Calculated properties

With MS-B86bl, we obtain for scandium gold aluminum germanide (Sc2AuAl4Ge2) (I4/mmm) (remark: doubtful: it includes the strain energy of another functional's geometry) a ΔHf of -0.46 eV atom⁻¹. With WC, we obtain for lithium aluminum boride (LiAl2B6) (P6/mmm) a near-Fermi-level density of states (DOS, window half-width ≈ 0.2 eV) of 0.169 states/eV per atom.